Si(100)-2×1 surface saturated with H–Si–Si–OH dimers, all oriented the same way within a row, surface Si atom (bonded to H and 2 Si, and to O of the adsorbate; 1.4 Å below the adsorbate-free surface's top heavy atom) beside reacted MeSO3H (split into CH4O2S (with no bond to the surface) and O (on Si)), θ = 0.85 nm⁻² by r²SCAN+rVV10 (remark: other products may be lower) => internuclear distance of the silicon-hydrogen bond 1.48 Å, length of the shortest silicon–silicon bond 2.35 Å, Si-Si bond length (max) 2.36 Å, r(Si_surf–O_ads) 1.66 Å